Simulation summary

| crystal | symmetry | experiment | method | ΔEf [eV atom⁻¹] |
|---|---|---|---|---|
| hexagonal Mg3(BO3)F3 | P6_3/m | - | r²SCAN+rVV10 | -3.38 |
| rhombohedral Pd7MoSe16 | R-3 | - | r²SCAN+rVV10 | -0.31 |
| Y2RhSi2 | C2/m | - | r²SCAN+rVV10 | -1.05 |
| NaLiAg2Ge2 | Imm2 | - | r2SCAN | -0.13 |
| trigonal Zr5N4 | P-3m1 | - | r2SCAN | -1.74 |
| Al2VO5 | Cmcm | - | r²SCAN+U+rVV10 | -3.00 |
| monoclinic Cu2Al2TeS3 | C2 | - | HSE06 | -0.83 |
| Rb2NbF6 | P-3m1 | - | r2SCAN | -3.27 |
| Mg4HgS5 | I-4 | - | r²SCAN+rVV10 | -1.36 |
| orthorhombic Pt3SnBi2 | Cmcm | - | r²SCAN+rVV10 | -0.37 |
| dolerophanite (Cu2O(SO4)) | - | formation enthalpy = -223.8 kcal/mol (single crystal, 298 K) | r2SCAN | -1.09 |
| hexagonal TaSe | P-6m2 | - | r2SCAN | -0.33 |
| Li2NiGa | F-43m | - | r2SCAN | -0.26 |
| orthorhombic Zr5Si2Sb2 | Cmce | - | r2SCAN | -0.93 |
| chalcopyrite BeGeN2 | - | - | r2SCAN | -0.76 |
| ZrSeS2 | P21/m | - | optB86b-vdW | -1.21 |
| cubic V3Cr3C | Fd-3m | - | r2SCAN | -0.09 |
| M'-TmTaO4 | - | - | r²SCAN+rVV10 | -3.67 |
| monoclinic Sn4Te3Se | P2/c | - | r²SCAN+rVV10 | -0.31 |
| rhombohedral SrHf(BO3)2 | R-3 | - | r2SCAN | -3.20 |
| hexagonal HfCuGa | P6_3/mmc | - | PBEsol | -0.41 |
| orthorhombic Mg2CdSeS2 | Cmc2_1 | - | r2SCAN | -1.33 |
| spinel MgRh2O4 | Fd-3m | - | r2SCAN | -1.51 |
| tetragonal CaZn4 | I4/mmm | - | r2SCAN | -0.26 |